| Formula | Symmetry | Functional | CBM effective mass [m₀] |
|---|---|---|---|
| ZrSrO3 | Imma, #74 | AM05 | 0.61 |